First-principles data

hafnium silicate (I41/amd), Al interstitial, in the lowest form on its migration path | DFT-PBEsol (remark: a rival form or path lies close; not checked against measurements) | lowest principal value of the elastic dipole (positive if it expands the crystal) (charge +1, Fermi level at the valence band top) 14.0 eV | middle principal value of the elastic dipole (positive if it expands the crystal) (charge +1, Fermi level at the valence band top) 15.8 eV | highest principal value of the elastic dipole (positive if it expands the crystal) (charge +1, Fermi level at the valence band top) 22.7 eV
rhombohedral perovskite lanthanum aluminate, substitutional Mg on the Al site | DFT-HSE06 | distance from the Mg atom to its nearest neighbour, O (charge +1) 1.95 Å | displacement of the Mg atom from the lattice site (charge +1) 0.06 Å | distance from the Mg atom to its nearest neighbour, O (charge 0) 1.98 Å | displacement of the Mg atom from the lattice site (charge 0) 0.03 Å | distance from the Mg atom to its nearest neighbour, O (charge -1) 2.00 Å | displacement of the Mg atom from the lattice site (charge -1) 0.00 Å
interstitial H in amorphous Ga-Zn oxide (Ga:Zn = 1:1), charge -1, with H bonded to Zn at 1.59 Å, Ga at 2.14 Å, and 2.42 Å from the nearest O | DFT-r2SCAN (remark: a learned potential made the glass; this method's wavenumbers just missed their lab check) | highest harmonic wavenumber of H 1642 cm-1 | Bader charge of H -0.45 e
α-cristobalite SiO2(101) slab with single (Q3) silanols at a coverage of 4.9 nm⁻², O atom (in C4H11HfO2; bonded to C and Hf; one of 2 alike) of the adsorbed product of the step O-Hf(OEt)3* → O-HfH(OEt)2* + MeCH=O (earlier: Hf(OEt)4 monomer binds at O-H and loses OEt as EtOH), coverage 0.61 per nm² | HSE06 ΔSCF on r2SCAN+rVV10 geometries (remark: not checked against measurements; the product may have lower forms) | core-level O 1s binding-energy shift (relative to O bonded to C and Hf in gaseous Hf(OEt)4, a mean over 4 such atoms) 0.18 eV
amorphous Si2N2O network, reaction Si-N + HCl → Si-Cl + H-N of one molecule with one Si-N bond, at one 1.7 Å bond picked as typical, with the attacked Si bonded to 4 N, and the leaving N to 3 Si at angles of 111° and 116° to the bond | r2SCAN+rVV10 (remark: this method missed its lab check on reaction energies; a learned potential made the glass; the molecule splits at another bond first; the attacked bond doesn't fully break) | free energy of reaction (each gas at 1 bar, 25 °C) 1.44 eV | free energy of reaction (each gas at 1 bar, 400 °C) 2.05 eV | free energy of reaction (each gas at 1 bar, 900 °C) 2.84 eV
niobium disilicide (P6222), freestanding 0.43-nm-thick (10-11)-oriented thin film, 11 atomic layers, both faces Si-terminated and cut 0.67 Å above the next Si layer, 300 K, current along [1-210] | PBEsol on rescaled r2SCAN geometries (remark: not checked against measurements; the relaxation wasn't fully converged; functionals differ widely on its moments) | ballistic conductance per width (Fermi level shifted by -0.2 eV) 2.16 G₀/nm | ballistic conductance per width (Fermi level shifted by -0.1 eV) 1.99 G₀/nm | ballistic conductance per width (Fermi level shifted by +0.1 eV) 1.89 G₀/nm | ballistic conductance per width (Fermi level shifted by +0.2 eV) 1.99 G₀/nm
non-crystalline In-Ga oxide of metal composition In:Ga = 2:1, O atom (bonded to 1 In and 2 Ga; 3.04 Å from the defect) at an O vacancy holding one H (charge -1; as H on metal; the missing O was bonded to 1 In and 2 Ga; nearest metals Ga at 1.8 Å, Ga at 2.0 Å, In at 2.4 Å, Ga at 2.8 Å and In at 3.1 Å) | LAK on r2SCAN geometries (remark: such values missed their lab check; a learned potential made the glass; it may ionize in a larger cell; metals trap two of the electrons, and in HSE06 such forms are almost never as stable as charge +1) | quadrupole coupling C_Q of ¹⁷O 4.88 MHz
zinc blende Al0.75Sc0.25N with Mg on 2.08% of the cation sites and Zr on 2.08% of the cation sites, stress-free, one quasi-random Al34Sc12ZrMgN48 cell | r2SCAN+rVV10 (remark: not checked against measurements) | lattice constant a 4.509 Å
non-crystalline Ga-Zn oxide of metal composition Ga:Zn = 5:1, Ga atom (bonded to 5 O and 1 H; to 5 O without the defect; 1.73 Å from the defect) at interstitial H (charge -1; as H on metal; nearest metals Zn at 1.7 Å, Ga at 1.7 Å, Zn at 2.8 Å, Ga at 3.1 Å and Ga at 3.1 Å) | HSE06 on r2SCAN geometries (remark: such values missed their lab check; a learned potential made the glass; usually not the lowest form at this charge) | quadrupole coupling C_Q of ⁷¹Ga -6.0 MHz
Ga-substituted m-phase Hf0.25Zr0.75O2 (P21/c) with a Ga cation fraction of 6.25% and a compensating O-vacancy fraction of 1.56%, stress-free, one quasi-random Zr23Hf7Ga2O63 cell | DFT-r2SCAN (remark: not checked against measurements) | mean optical permittivity 4.71
NH3-assisted hydrolysis of the Si–N bond in the silicon nitride cluster model Si(NH2)(OH)2-NHSiH3 in aqueous solution, 3 further explicit waters, etchant at 1 mol/L, an alternative to the lowest path found, associative path | ωB97M-V/C-PCM//B3LYP-D4 (remark: this method missed its lab check; ωB97M-V's Si-N barriers are far below those from measured etch rates) | Gibbs energy barrier at 25 °C (largest rise from the reactants or any minimum reached first) 60.4 kJ/mol
adsorbate-free Cu(111), C atom (in C6H14N; bonded to 3 H and C; one of 4 alike) of the adsorbed product of the step SiH3(NiPr2) → SiH3* + NiPr2*, coverage 1.14 per nm² | r2SCAN ΔSCF on r2SCAN+rVV10 geometries (remark: not checked against measurements; the product may have lower forms) | core-level C 1s binding-energy shift (relative to C bonded to 3 H and C in gaseous SiH3(NiPr2), after adding the adsorbate-free surface's work function) -1.18 eV | initial-state part of the C 1s shift (relative to C bonded to 3 H and C in gaseous SiH3(NiPr2), after adding the adsorbate-free surface's work function) 0.85 eV | final-state (screening) part of the C 1s shift (relative to C bonded to 3 H and C in gaseous SiH3(NiPr2), after adding the adsorbate-free surface's work function) -2.03 eV
adsorbate-free Ir(111), N atom (in C8H24N4Ta; bonded to 2 C and Ta, and to Ir of the surface; one of 2 alike) of the adsorbed product of the step Ta(NMe2)5 → Ta(NMe2)4* + NMe2*, coverage 0.98 per nm² | PBEsol ΔSCF on r2SCAN+rVV10 geometries (remark: not checked against measurements; the product may have lower forms) | core-level N 1s binding-energy shift (relative to N bonded to 2 C and Ta in gaseous Ta(NMe2)5, a mean over 5 such atoms, after adding the adsorbate-free surface's work function) 1.04 eV
solid Cr(tBu-amd)2(C4H6N3) (C4H6N3 has SMILES Cc1n[n-]c(C)n1), molecular crystal, space group C2/c, 2 formula units per primitive cell | rev-vdW-DF2 (remark: this method missed its lab check on differences between like compounds; melting and decomposition are ignored; this method overstates metal-organics' vapor pressures, on average over tenfold; this functional's sublimation energies depend on the pseudopotentials) | log10 of the vapor pressure in Pa (25 °C) -6.8 | log10 of the vapor pressure in Pa (150 °C) 0.7 | log10 of the vapor pressure in Pa (200 °C) 2.5 | log10 of the vapor pressure in Pa (250 °C) 4.0 | sublimation temperature at a vapor pressure of 1 Torr 461 K
c-boron nitride, B antisite on the N site, charge -1, spin 1/2, about C3v symmetry, nucleus: N with 4 B at 1.54 to 1.59 Å, 2.51 Å from the atom with the most spin, mean of 3 alike | DFT-HSE06 | isotropic ¹⁴N hyperfine coupling a 9.60 MHz | axial ¹⁴N hyperfine coupling b (A∥ = a + 2b) 2.13 MHz | quadrupole coupling eQVzz/h of ¹⁴N -0.21 MHz | field-gradient asymmetry η 0.56 | net spin on the atom (in its Voronoi cell) 0.036 electrons | net s spin on the atom (in its PAW sphere) 0.003 electrons
intermediate in the insertion channel leading to Al(SiHClCH3)(CH3)2 in the gas-phase Al(CH3)3 + SiHCl reaction, singlet, with both the old and the new bonds, off the path | ωB97M-V//ωB97X-D3(BJ) (remark: not checked against measurements) | enthalpy at 298 K relative to the separated reactants -107.1 kJ/mol
N replacing Ge near the interface of GeO2 on Ge(001), 4.0 Å into the Ge from interface 1 | DFT-HSE06 (remark: one site in one model; one charge is only metastable; this method missed its lab check) | transition level above valence band of Ge (+1/0) -0.38 eV
solid V(S2CNEt2)3, molecular crystal, space group P21/c, 4 formula units per primitive cell | r2SCAN-D4//rev-vdW-DF2 (remark: the same calculation in rev-vdW-DF2 missed its lab check on differences between like compounds) | static sublimation energy (no vibrations) 183.4 kJ/mol | sublimation enthalpy at 298 K (estimated as the static energy minus 2RT) 178.4 kJ/mol | D4 dispersion part of the static sublimation energy 110.3 kJ/mol
breaking of the Ge-Si bond in a cluster model of SiGe, Ge(SiH3)(OH)2-SiH3, on reaction with OH⁻ in the aqueous phase, no further explicit waters, etchant at 1 mol/L, associative path | DLPNO-CCSD(T)/CBS//B3LYP-D4 plus ωB97M-V/SMD solvation (remark: this method missed its lab check; with so few waters the separated reactants lie too high, so the etchant seems too reactive) | Gibbs energy of the reactant complex relative to the separated reactants (25 °C) -30.1 kJ/mol | Gibbs energy of the first transition state relative to the separated reactants (Ge-O forms and H transfer, 25 °C) 7.5 kJ/mol | Gibbs energy of the first intermediate relative to the separated reactants (adduct, 25 °C) -8.3 kJ/mol | Gibbs energy of the second transition state relative to the separated reactants (Ge-Si breaks, 25 °C) 21.0 kJ/mol | Gibbs energy of the second intermediate relative to the separated reactants (with the bond broken and a new group on the center, 25 °C) 16.3 kJ/mol | Gibbs energy of the third transition state relative to the separated reactants (H transfer, 25 °C) 31.0 kJ/mol
hydroxylated wurtzite ZnO(0001) (5.6 bridging OH/nm²), O atom (in CH4GaO; bonded to H and Ga, and to Zn of the surface) of the adsorbed product of the step O-GaMe2* + H2O → O-GaMe(OH)* + CH4 (earlier: GaMe3 binds at O-H and loses Me as CH4), coverage 0.92 per nm² | r2SCAN ΔSCF on r2SCAN+rVV10 geometries (remark: its lab check passed, but had no case like this; the slab has an unscreened polarization field; the slab's own field lowers the top's lines by roughly 0.2 eV against the substrate's; the product may have lower forms) | core-level O 1s binding energy (from the vacuum level of the adsorbate-free surface, calibrated to one measured line) 535.05 eV | core-level O 1s binding-energy shift (relative to the substrate's own line) 1.77 eV | initial-state part of the O 1s shift (relative to the substrate's own line) 0.54 eV
initially bare cubic TaN(100), after replacing 7.8 N per nm² by 2 O each, removal of one surface atom as TaO(g), 0.77 nm² cell | rev-vdW-DF2//r2SCAN+rVV10 (remark: not checked against measurements; a rebuilt layer, which a real surface needn't reach; an upper bound; r2SCAN+rVV10's magnetism here may be an artefact; the slab may be too thin; the starting surface has a lower form) | removal energy (at the easiest site found, with any ligands taken from the surface) 7.19 eV
rutile germanium dioxide (P42/mnm), substitutional N on the O site complexed with substitutional As on the Ge site, charge +1, spin 1/2, about Cs symmetry, nucleus: Ge with 5 O at 1.86 to 1.88 Å and 1 N at 1.97 Å, 1.97 Å from the atom with the most spin | DD-PBE0 on HSE06 geometries | quadrupole coupling eQVzz/h of ⁷³Ge -10.6 MHz | net spin on the atom (in its Voronoi cell) -0.007 electrons
Al2SSe2 quintuple layer of α-In2Se3 type (Se-Al-S-Al-Se from the top), uniform polarization reversal at fixed lattice, at the transition state | r2SCAN+rVV10 (remark: not checked against measurements) | shortest Al-S distance (Al with 6 neighbors) 2.22 Å | longest Al-S distance (Al with 6 neighbors) 3.41 Å | Al-Se distance (Al with 6 neighbors) 2.43 Å
aqueous conversion of [Ti(C2O4)2(H2O)3] (pentagonal bipyramidal, singlet, ligand bound by 4 carboxyl O) to [Ti(C2O4)2(H2O)2] (octahedral, singlet, ligand bound by 4 carboxyl O), balanced by liquid water; ligand, in any protonation state: oxalate | LC-ωPBE-D3(BJ)/SMD//B3LYP-D4 with no outer waters (remark: not checked against measurements) | standard Gibbs energy change at 25 °C -14.1 kJ/mol
rhodium aluminide (Pm-3m), P interstitial migration | PBEsol on rescaled r2SCAN geometries (remark: not checked against measurements; the small cell strains the interstitial, raising its energy; the small cell strains the saddle, raising its energy) | migration barrier for diffusion in three dimensions (without zero-point energy) 0.59 eV | migration barrier for diffusion in three dimensions (with zero-point energy from r2SCAN) 0.57 eV
gaseous Zn(nPr), name: propylzinc | G0W0@ωB97X-D3(BJ)//ωB97X-D3(BJ) (remark: not checked against measurements) | binding energy of occupied level 7 (counted from the highest, with levels of like energy grouped) 13.8 eV | binding energy of occupied level 8 (counted from the highest, with levels of like energy grouped) 15.1 eV | binding energy of occupied level 9 (counted from the highest, with levels of like energy grouped) 15.6 eV | binding energy of occupied level 10 (counted from the highest, with levels of like energy grouped) 16.4 eV | binding energy of occupied level 11 (counted from the highest, with levels of like energy grouped) 16.5 eV | binding energy of occupied level 12 (counted from the highest, with levels of like energy grouped) 16.6 eV
a free-standing (011) film of 6 cation layers cut from polar orthorhombic (Pca21) ZrO2, polar axis c, with 3 H2O taken up on each face and 1 × (H⁺ taken off on the positive face and H⁺ added on the negative face) per 38 Å² cell | r2SCAN+rVV10 (remark: not checked against measurements) | mean Bader charge of H2O bound to no cations (at the polarization's negative face) 0.00 e
non-crystalline Ga-Zn oxide of metal composition Ga:Zn = 1:5, O atom (bonded to 4 Zn; 2.50 Å from the defect) at an O vacancy (charge +2; the missing O was bonded to 4 Zn; nearest metals Zn at 1.6 Å, Zn at 1.9 Å, Zn at 2.2 Å, Zn at 2.5 Å and Zn at 3.1 Å) | LAK on r2SCAN geometries (remark: such values missed their lab check; a learned potential made the glass; includes a lasting rearrangement of the glass) | quadrupole coupling C_Q of ¹⁷O 2.06 MHz
Si(111), with one H on each top Si atom, after 7.8 exchanges per nm² of H for F, one impact of a neutral 25 eV Ar atom, incident along the normal, on a line that passes 1.72 Å from F 1.6 Å above the top and 1.72 Å from Si at the top, slab at 0 K, depths below the host's highest atom, negative above it | r2SCAN molecular dynamics (remark: one trajectory, not a mean) | kinetic energy of the slab (at 39.3 fs) 5.83 eV | kinetic energy of the slab (at 45.3 fs) 10.71 eV | kinetic energy of the slab (at 109.6 fs) 5.88 eV | kinetic energy of the slab (at 157.6 fs) 6.70 eV | kinetic energy of the slab (at 205.6 fs) 6.91 eV | kinetic energy of the slab (at 253.6 fs) 6.00 eV
surface step Ni(CO)4(ads) → Ni(CO)3(ads) + CO(ads) on Ni/Si-terminated NiSi(111) with a preadsorbed N(CH3)2 coverage of 2.6 nm⁻², 1.16 nm² cell | harmonic transition-state theory on rev-vdW-DF2 (remark: this method missed its lab check on clean surfaces' barriers; the layer rearranges into a higher form than its reference, and a lower one may exist; may be too fast, as any rise to the separated fragments isn't counted) | log10 of the forward rate constant in s⁻¹ (200 °C) 7.3 | log10 of the forward rate constant in s⁻¹ (300 °C) 7.7 | log10 of the forward rate constant in s⁻¹ (400 °C) 8.0
the reaction AlClI2* → AlI2* + Cl* on Al-terminated NiAl(100) | harmonic transition-state theory on RPBE//rev-vdW-DF2 (remark: an adsorbate has partly split) | log10 of the backward rate constant in s⁻¹ (300 °C, per site at unit coverages) 8.2
reaction of H3PO4 with TaO(OH)2–OTaO(OH)2 (model compound for Ta2O5) that cleaves the Ta–O linkage in aqueous solution, 1 further explicit water, etchant at 1 mol/L, a path on which the metal first binds the new group | r2SCAN-D4/SMD//B3LYP-D4 (remark: this method missed its lab check; in ωB97M-V/SMD it lies below a neighboring minimum, so is no barrier from that side; includes the metal's uptake of water; the metal may hold too few waters; forms with a further bridge, which can be much lower, were left out) | Gibbs energy of the first transition state relative to the separated reactants (Ta-O forms, 25 °C) -47.7 kJ/mol